crystal & symmetry & method & remark & result \\
\hline
cubic AuLaNaAs & F-43m, #216 & MGGAC & - & reciprocal of the direction-averaged inverse hole effective mass 0.451 m₀ \\
Cs2LiAlCl6 & Fm-3m & HSE06 & doubtful & reciprocal of the direction-averaged inverse hole effective mass 1.526 m₀ \\
rhombohedral ordered Hg$_{0.4}$Zn$_{0.6}$S$_{0.6}$Se$_{0.4}$ & R3m, #160 & r²SCAN & - & reciprocal of the direction-averaged inverse hole effective mass 0.200 m₀ \\
tetragonal K$_2$RbNaOI$_2$ & I4mm, #107 & r²SCAN & doubtful & reciprocal of the direction-averaged inverse hole effective mass 1.762 m₀ \\
half-Heusler IrTiSb & F-43m, #216 & v2-sregTM & - & reciprocal of the direction-averaged inverse hole effective mass 0.590 m₀ \\
monoclinic ordered AlGaTe$_{0.5}$S$_{0.5}$Se$_2$ & Pm, #6 & HSE06+D3(BJ) & - & reciprocal of the direction-averaged inverse hole effective mass 0.535 m₀; Hill shear modulus 26.11 GPa; Young's modulus (Voigt–Reuss–Hill average) 66.06 GPa; ω$_{max}$(Γ) of the simulation cell 403.6 cm⁻¹; enthalpy of mixing ΔH$_{mix}$ from the R3m end members AlGaSSe$_2$ and AlGaTeSe$_2$ 13.26 meV/atom; ν$_H$ 0.265 \\
NiGeO3 & R-3 & TASK & doubtful & reciprocal of the direction-averaged inverse hole effective mass 6.084 m₀ \\
CaMg2SeS2 & Immm & SCAN+rVV10 & - & reciprocal of the direction-averaged inverse hole effective mass 0.498 m₀; enthalpy of mixing ΔH$_{mix}$ from the Immm end members CaMg$_2$S$_3$ and CaMg$_2$Se$_3$ 10.01 meV/atom \\
tetragonal PbSr$_3$Te$_4$ & P4/mmm, #123 & TM & - & reciprocal of the direction-averaged inverse hole effective mass 0.241 m₀ \\
chalcopyrite ZnSiSb$_2$ & - & PBEsol & - & reciprocal of the direction-averaged inverse hole effective mass 0.088 m₀; Hill shear modulus 32.12 GPa; Young's modulus (Voigt–Reuss–Hill average) 81.07 GPa; elastic tensor component C$_{11}$ 86.64 GPa; elastic tensor component C$_{12}$ 41.39 GPa \\
monoclinic TiSnO$_3$ & P2$_1$/m, #11 & LDA & - & reciprocal of the direction-averaged inverse hole effective mass 1.360 m₀ \\
rhombohedral AlKSbH & R3m, #160 & r²SCAN & - & reciprocal of the direction-averaged inverse hole effective mass 0.276 m₀ \\
tetragonal ordered CdS$_{0.25}$Se$_{0.25}$Te$_{0.5}$ & P-42m, #111 & LDA & - & reciprocal of the direction-averaged inverse hole effective mass 0.113 m₀; Hill shear modulus 15.67 GPa; Young's modulus (Voigt–Reuss–Hill average) 42.71 GPa; elastic tensor component C$_{11}$ 65.36 GPa; elastic tensor component C$_{12}$ 45.88 GPa \\
monoclinic ScGe$_2$SbSe$_2$S$_3$ & Cm, #8 & optPBE-vdW & doubtful & reciprocal of the direction-averaged inverse hole effective mass 0.268 m₀ \\
orthorhombic MgCa$_2$PAs & Cmc2$_1$, #36 & r²SCAN+D4 & - & reciprocal of the direction-averaged inverse hole effective mass 1.258 m₀ \\
rhombohedral NbAl$_2$KO$_6$ & R3, #146 & r²SCAN & doubtful & reciprocal of the direction-averaged inverse hole effective mass 3.567 m₀ \\
Rb2PdF2Cl2 & Pmm2 & r²SCAN & doubtful & reciprocal of the direction-averaged inverse hole effective mass 2.334 m₀ \\
tetragonal Li$_2$RbF$_3$ & I4/mmm, #139 & LDA & - & reciprocal of the direction-averaged inverse hole effective mass 2.188 m₀ \\
tetragonal Ga$_2$GeS & I-42d, #122 & BEEF-vdW & doubtful: the gap is so narrow that the bands may be inverted & reciprocal of the direction-averaged inverse hole effective mass 0.068 m₀ \\
monoclinic ordered In$_{0.5}$Ga$_{0.5}$S$_{0.25}$Se$_{0.75}$ & Cm, #8 & r²SCAN+D3(BJ) & - & reciprocal of the direction-averaged inverse hole effective mass 0.308 m₀ \\
trigonal ordered Cd$_{0.75}$Hg$_{0.25}$S$_{0.5}$Se$_{0.5}$ & P3m1, #156 & PBEsol+D3 & doubtful: the gap is so narrow that the bands may be inverted & reciprocal of the direction-averaged inverse hole effective mass 0.123 m₀ \\
Al3PAsSb & Cm & PBEsol & doubtful & reciprocal of the direction-averaged inverse hole effective mass 0.402 m₀ \\
tetragonal ZnCaSi$_2$N$_4$ & I-4, #82 & GLLB-SC & doubtful & reciprocal of the direction-averaged inverse hole effective mass 3.761 m₀ \\
monoclinic N$_2$Se$_3$O & Cc, #9 & r²SCAN+rVV10 & - & reciprocal of the direction-averaged inverse hole effective mass 2.773 m₀ \\
rhombohedral AlZnSbS & R3m, #160 & mBEEF & - & reciprocal of the direction-averaged inverse hole effective mass 0.253 m₀ \\
cubic VAg$_3$Te$_4$ & P-43m, #215 & LDA & - & reciprocal of the direction-averaged inverse hole effective mass 0.383 m₀; Hill shear modulus 10.00 GPa; Young's modulus (Voigt–Reuss–Hill average) 26.50 GPa; elastic tensor component C$_{11}$ 44.64 GPa; elastic tensor component C$_{12}$ 15.65 GPa; elastic tensor component C$_{44}$ 7.77 GPa \\
rhombohedral MgPbC$_2$O$_6$ & R-3, #148 & rMGGAC & doubtful & reciprocal of the direction-averaged inverse hole effective mass 2.550 m₀ \\
Ga2SSe2 & Imm2 & TASK & - & reciprocal of the direction-averaged inverse hole effective mass 1.176 m₀ \\
InGa2P2Sb & Cm & PBEsol & - & reciprocal of the direction-averaged inverse hole effective mass 0.090 m₀; Hill shear modulus 37.37 GPa; Young's modulus (Voigt–Reuss–Hill average) 94.29 GPa; ν$_H$ 0.262; H$_V$ (empirical estimate) 5.642 GPa \\
trigonal WPtCaO$_6$ & P312, #149 & TASK & - & reciprocal of the direction-averaged inverse hole effective mass 1.992 m₀ \\
tetragonal ordered Na$_{0.5}$K$_{1.5}$S & P-4m2, #115 & r²SCAN & - & reciprocal of the direction-averaged inverse hole effective mass 3.409 m₀ \\
monoclinic VNb$_3$O$_{10}$ & Pm, #6 & rVV10 & - & reciprocal of the direction-averaged inverse hole effective mass 2.181 m₀; ω$_{max}$(Γ) of the simulation cell 941.0 cm⁻¹ \\